{"formula": "ordered Cd₀.₂Hg₀.₄Zn₀.₄Se", "sg": "R3m", "case": "R3m order with 12% unlike pairs", "xc": "hybrid DFT (HSE06)", "calculated band gap [eV]": 0.83}